* the reaction Rh(cod)Cp(g) + 69/4 O2(g) → Rh(s) + 13 CO2(g) + 17/2 H2O(g), cod: 1,5-cyclooctadiene: rev-vdW-DF2 (remark: this method missed its lab check, putting depositions too far uphill) electronic contribution to the reaction energy -71.82 eV, ΔG_rxn (200 °C, each gas at 1 bar) -73.50 eV, ΔG_rxn (300 °C, each gas at 1 bar) -73.93 eV, ΔG_rxn (400 °C, each gas at 1 bar) -74.38 eV
* the reaction Ru(PhEt)(chd)(g) + 16 O3(g) → Ru(s) + C6H6(g) + 8 CO2(g) + 6 H2(g) + 16 O2(g), PhEt: ethylbenzene, chd: 1,3-cyclohexadiene: rev-vdW-DF2 (remark: this method missed its lab check, putting depositions too far uphill) electronic contribution to the reaction energy -52.43 eV, ΔG_rxn (200 °C, each gas at 1 bar) -62.39 eV, ΔG_rxn (300 °C, each gas at 1 bar) -64.30 eV, ΔG_rxn (400 °C, each gas at 1 bar) -66.18 eV